First-principles data

According to ωB97M-V//ωB97X-D3(BJ), gaseous CCl2CCl (remark: not checked against measurements) has an adiabatic IE of 8.68 eV.
At the B2GP-PLYP-D3(BJ)//ωB97X-D3(BJ) level, gaseous Ge(SiH3)2 (name: bis(silyl)germanium) (remark: not checked against measurements) shows an adiabatic IE of 7.70 eV, an E(neutral) − E(anion) with both at the neutral equilibrium geometry of 1.70 eV, an EA (adiabatic) of 1.93 eV and a vertical electron detachment energy of the anion of 2.10 eV.
At the ωB97M-V//ωB97X-D3(BJ) level, gaseous ZrCl3(NMe3) (name: trichloro(trimethylamine)zirconium) (remark: not checked against measurements) shows an adiabatic IE of 5.84 eV.
According to B2GP-PLYP-D3(BJ)//ωB97X-D3(BJ), gaseous Mn(CO)3 (name: tricarbonylmanganese) (remark: this method's mean absolute error is over its lab check's limit; spin-contaminated) has an adiabatic IE of 6.46 eV.
According to B2GP-PLYP-D3(BJ)//ωB97X-D3(BJ), gaseous BClI (name: chloroiodoboron) has an adiabatic IE of 6.96 eV.
According to B2GP-PLYP-D3(BJ)//ωB97X-D3(BJ), gaseous Si2 (name: disilicon) has an adiabatic IE of 7.78 eV and an EA (adiabatic) of 2.01 eV.
At the r2SCAN-D4//ωB97X-D3(BJ) level, gaseous Hf(EtCp) (name: (ethylcyclopentadienyl)hafnium) (remark: not checked against measurements; a ground state's spin is unsure) shows an adiabatic IE of 5.75 eV, an EA (adiabatic) of 0.53 eV and a vertical electron detachment energy of the anion of 0.50 eV.
At the r2SCAN-D4//ωB97X-D3(BJ) level, gaseous tmeda (name: tetramethylethylenediamine) shows an adiabatic IE of 6.60 eV.
According to r2SCAN-D4//ωB97X-D3(BJ), gaseous GaBr2I (name: dibromoiodogallium) (remark: not checked against measurements) has an adiabatic IE of 9.65 eV and an EA (adiabatic) of 2.17 eV.
At the PBE0-D3(BJ)//ωB97X-D3(BJ) level, gaseous PhPO3H2 (name: phenylphosphonic acid) (remark: not checked against measurements) shows an adiabatic IE of 9.17 eV.
At the CCSD(T)//ωB97X-D3(BJ) level, gaseous EtCp (name: ethylcyclopentadienyl radical) (remark: a ground state's spin is unsure) shows an adiabatic IE of 8.01 eV.
According to ωB97M-V//ωB97X-D3(BJ), gaseous Mo(CNMe) (name: (methyl isocyanide)molybdenum) (remark: not checked against measurements; a ground state's spin is unsure) has an adiabatic IE of 5.11 eV.
At the ωB97M-V//ωB97X-D3(BJ) level, gaseous Si(NEt2)(OMe) (name: (diethylamido)(methoxo)silicon) (remark: not checked against measurements) shows an adiabatic IE of 7.91 eV.
At the r2SCAN-D4//ωB97X-D3(BJ) level, gaseous SiF2Br2 (name: dibromodifluorosilane) shows an adiabatic IE of 10.72 eV.
At the ωB97M-V//ωB97X-D3(BJ) level, gaseous C4H3F4 (SMILES F[C]1CC(F)C1(F)F) (remark: not checked against measurements) shows an adiabatic IE of 8.49 eV.
At the B2GP-PLYP-D3(BJ)//ωB97X-D3(BJ) level, gaseous FeCp2 (name: bis(cyclopentadienyl)iron) (remark: this method's mean absolute error is over its lab check's limit) shows an adiabatic IE of 6.45 eV.
According to ωB97M-V//ωB97X-D3(BJ), gaseous c-C3F6O (name: hexafluoropropylene oxide) (remark: not checked against measurements) has an adiabatic ionisation potential (AIP) for forming the rearranged cation of 10.68 eV and an EA (adiabatic, to the rearranged anion) of 1.76 eV.
At the B2GP-PLYP-D3(BJ)//ωB97X-D3(BJ) level, gaseous SiH (name: silylidyne radical) shows an adiabatic IE of 7.87 eV and an EA (adiabatic) of 1.14 eV.
According to B2GP-PLYP-D3(BJ)//ωB97X-D3(BJ), gaseous AlMe2(NMe2) (name: (dimethylamido)dimethylaluminium) (remark: not checked against measurements) has an adiabatic IE of 7.72 eV.
At the r2SCAN-D4//ωB97X-D3(BJ) level, gaseous YF3 (name: yttrium trifluoride) shows an adiabatic IE of 11.91 eV.
According to PBE0-D3(BJ)//ωB97X-D3(BJ), gaseous InCl(OEt) (name: chloro(ethoxo)indium) (remark: not checked against measurements; the ion is at best metastable) has an adiabatic IE of 7.56 eV.
At the B2GP-PLYP-D3(BJ)//ωB97X-D3(BJ) level, gaseous GaEt3 (name: triethylgallium (TEGa)) (remark: not checked against measurements) shows an adiabatic IE of 7.90 eV.
At the ωB97M-V//ωB97X-D3(BJ) level, gaseous BF3(NHMe2) (name: (dimethylamine)trifluoroboron) (remark: not checked against measurements) shows an adiabatic ionization energy (AIE) with the cation as a loose complex of fragments of 9.17 eV.
At the B2GP-PLYP-D3(BJ)//ωB97X-D3(BJ) level, gaseous TiCl2Br2 (name: dibromodichlorotitanium) (remark: not checked against measurements) shows an adiabatic IE of 10.45 eV, an E(neutral) − E(anion) with both at the neutral equilibrium geometry of 2.11 eV, an EA (adiabatic) of 2.64 eV and a vertical electron detachment energy of the anion of 2.96 eV.